Formula; Symmetry; System; Theory; Compression modulus [GPa]
Nb3Ru4Ta; #123; -; MACE-MPA-0 (machine-learned potential); 190
magnesium scandium selenide (MgSc2Se4); #111; -; PET-OMat-S (machine-learned potential); 25
Hf3RhCo4Ir4; P2/m; -; PET-OMat-S (machine-learned potential); 212
Cl6RaSn; #148; -; GGA-PBEsol; 22
BeHg2Zn2Se5; R3m; -; r²SCAN; 59
AlCl6Cs2Tl; #225; -; PET-OMAD-S+D3(BJ) (machine-learned potential); 27
Ag2CuSn; #156; -; PET-OMat-S (machine-learned potential); 75
Ti2Pt3; Immm; -; PET-MAD-S 1.6 (machine-learned potential); 184
AlC2GeTi4; #187; -; HSE; 162
BiLiMgPt; #216; -; BLYP; 68
Ir4Pt5; I4/mmm; -; PET-OMat-S (machine-learned potential); 266
Fe4Ti5W; #123; under 4 GPa; r²SCAN; 219